DFT results

B3LYP-D4/C-PCM gives the second transition state (TS2) in the mechanism by which HCl cleaves the Al–N bond of AlCl2(H2O)-NH2 (a cluster representing AlN) in water (3 further explicit waters, etchant at 1 mol/L, its parts already together, a path on which the metal first binds the new group; at this point: Al-N breaks and H transfer) an internuclear distance of the scissile Al–N bond to the leaving group of 2.869 Å and an absolute value of the imaginary frequency of 185 cm⁻¹.